Simulation summary

Q: What does SevenNet-0 (machine-learned potential) give for Cd$_{5}$STe$_{4}$ in #160?
A: The formation energy per atom is -0.5 eV atom⁻¹.

Q: What does HSE06 give for neutral interstitial Ta in Ta$_{2}$Ni$_{5}$ in #15 (supercell size: 28 atoms)?
A: The DOS within ~0.4 eV of E$_{F}$ is 0.434 states/eV per atom.

Q: What does r2SCAN give for Hf$_{4}$AuC$_{2}$P in #187?
A: The a-axis lattice constant is 3.363 Å, the c-axis length is 12.89 Å, the D$_{calc}$ is 12.71 g/cm³, the mean NN distance is 2.428 Å and the separation of the closest pair of atoms is 2.317 Å.

Q: What does PBEsol give for the (10$\bar{1}$0) Ba$_{2}$MgSn$_{6}$ surface in #164 (film thickness 12.0 Å)?
A: The work function Φ is 3.0 eV.

Task: estimate the HSE06 result for a (010) film of La5RuSn2 (about 12 Å thick (on the ordered crystal's own axes)).
Answer: theoretical E$_{g}$ 0.0 eV

Q: What does HSE06 give for SrTeO4 in I41/a?
A: The theoretical maximum gap around the Fermi energy is 4.293 eV and the theoretical highest occupied to lowest unoccupied eigenvalue gap is 4.293 eV.

Task: estimate the PBEsol result for the (0 1 0) Ba$_{2}$IrPdIn$_{4}$ surface in #38 (film thickness 9.0 Å).
Answer: work function Φ 3.4 eV

Q: What does PBEsol give for the (1 0 0) LaRhSi$_{2}$ surface in #11 (film thickness 8.8 Å)?
A: The surface formation energy is 1.4 J m⁻².

Q: What does r2SCAN give for the (11$\bar{2}$0) Ir$_{2}$Cu$_{3}$Al$_{3}$ surface in #156 (film thickness 4.2 Å)?
A: The mean NN distance is 2.448 Å, the vertical distance between the film's topmost and bottommost nuclei is 2.420 Å and the separation of the closest pair of atoms is 2.401 Å.

Q: What does PET-OMat-S (machine-learned potential) give for a substitutional Co impurity at the Pd site (site 1 of 3) in Sr$_{2}$Pd$_{4}$InAs$_{3}$ in #21 (site fraction 1/12)?
A: The ΔE$_{sub}$ is 0.6 eV.

Q: What does GLLB-SC give for HfS2 in C2/m (remark: doubtful)?
A: The CBM effective mass is 0.59 m₀.

Task: estimate the PBEsol result for the (1 1 0) TaPd surface in #129 (film thickness 9.3 Å).
Answer: work function Φ 4.6 eV

Q: What does PBEsol give for VW2Si6 in Immm?
A: The theoretical E$_{g}$ is 0.0 eV.

Q: What does PBEsol give for Sb substituting for Fe in Fe2Al3Si in Fd-3m (1 in 8) (remark: doubtful: the average over energy may be far from the value at the Fermi level itself, and can even change the other way)?
A: The DOS within ~0.4 eV of E$_{F}$ is 0.482 states/eV per atom.

Q: What does r2SCAN give for zinc-site calcium (Ca$_{Zn}$) in kesterite CZGS (on 1 of 5 sublattice sites)?
A: The a-axis lattice constant is 5.324 Å, the c-axis length is 10.71 Å, the average of the 4 shortest interatomic distances from the doping site is 2.633 Å and the lattice volume change on a per-atom basis is 2.380 %.

Q: What does DSH give for a neutral O interstitial in Rb4CuSi2O7 in P-1 (28-atom cell)?
A: The theoretical maximum gap around the Fermi energy is 6.791 eV, the theoretical highest occupied to lowest unoccupied eigenvalue gap is 6.791 eV, the net spin magnetic moment per cell is 2 μB and the largest local spin magnetic moment μ$_{spin}$ is 0.864 μB.